| formula | space group | system | theory | remark | mean outward relaxation of the nearest neighbours around the defect [Å] | maximum host-atom displacement Δr_max [Å] |
|---|---|---|---|---|---|---|
| BaLaMn2S5 | P4/mmm | neutral S-on-Mn antisite, 36-atom cell | r2SCAN meta-GGA | not the ground state | 0.115 | 0.234 |
| PtBr2I2 | P-1 | V_Br[0] (site 2 of 2), periodic cell with 30 atoms | r2SCAN+D3(BJ) | - | 0.074 | 0.186 |
| Zr3Ir2RhAl3 | P31m | V_Ir[0], periodic cell with 27 atoms | r2SCAN meta-GGA | - | 0.017 | 0.094 |
| Hg2ZnSe3 | P3m1 | V_Hg[0] (site 1 of 2), periodic cell with 24 atoms | r2SCAN meta-GGA | - | -0.229 | 0.268 |
| IrCo3Si2 | Pmc21 | V_Si[0] (10-fold site), periodic cell with 24 atoms | r2SCAN meta-GGA | - | -0.070 | 0.238 |
| Ba4SrGaAl5 | P-6m2 | V_Ba[0] (16-fold site), periodic cell with 44 atoms | r2SCAN meta-GGA | - | -0.027 | 0.331 |
| ordered Mg0.5Cd0.5O | Pmmn | Cd_Mg[0], periodic cell with 32 atoms | HSE06 hybrid DFT | - | 0.117 | 0.135 |
| Co5Ge | Cmmm | V_Co[0] (site 3 of 3), periodic cell with 36 atoms | r2SCAN meta-GGA | - | -0.025 | 0.103 |
| NbPdGe | P-62m | Nb_Ge[0] (next to 3 Nb and 6 Pd), periodic cell with 27 atoms | r2SCAN meta-GGA | - | 0.032 | 0.116 |
| MnFe2PtNi12 | I4/mmm | Pt_Fe[0], periodic cell with 32 atoms | r2SCAN meta-GGA | - | 0.045 | 0.052 |
| TiTa2Mo5 | I4/mmm | Ti_Mo[0] (next to 8 Mo), periodic cell with 32 atoms | r2SCAN meta-GGA | - | 0.034 | 0.034 |
| BaPtSnGe2 | I4mm | neutral Ge-on-Pt antisite, 25-atom cell | r2SCAN meta-GGA | - | 0.132 | 0.142 |
| Hf3Ta4NbC8 | Cm | Nb_Hf[0] (site 2 of 3), periodic cell with 48 atoms | r2SCAN meta-GGA | - | -0.015 | 0.029 |
| Sr3MgAl8 | R3m | Sr_Mg[0], periodic cell with 48 atoms | r2SCAN meta-GGA | - | 0.041 | 0.053 |
| AgIn3Sb2Te2 | P-4m2 | In_Te[0], periodic cell with 32 atoms | r2SCAN meta-GGA | - | 0.050 | 0.355 |
| VNbO4 | Cm | neutral vanadium-on-niobium antisite defect (site 2 of 2), periodic cell with 36 atoms | DFT (PBEsol) | - | -0.020 | 0.130 |
| Zn5Se2Te3 | Imm2 | neutral Zn vacancy (next to 3 Se and 1 Te), 30-atom cell | r2SCAN meta-GGA | - | -0.054 | 0.187 |
| Sr2CoCuP2 | P-6m2 | P_Cu[0], periodic cell with 24 atoms | r2SCAN meta-GGA | - | 0.163 | 0.163 |
| HfNbN2 | Pbcm | neutral Hf vacancy, 32-atom cell | r2SCAN meta-GGA | - | 0.086 | 0.106 |
| TiSnPt2S8 | P2/m | Sn_S[0] (site 4 of 4), periodic cell with 24 atoms | r2SCAN+rVV10 | - | -0.032 | 0.198 |
| RbFe2Te3 | Cmcm | neutral Te-on-Fe antisite, 24-atom cell | DFT (PBEsol) | - | 0.026 | 0.978 |
| Rb2Co2NiS4 | Fmmm | V_Ni[0], periodic cell with 36 atoms | r2SCAN meta-GGA | - | 0.159 | 0.189 |
| TiNbW2Al12 | Pmmm | V_Al[0] (site 1 of 6), periodic cell with 32 atoms | r2SCAN meta-GGA | - | -0.039 | 0.085 |
| Rh2InP | Pmmn | Rh_In[0], periodic cell with 32 atoms | r2SCAN meta-GGA | - | -0.007 | 0.128 |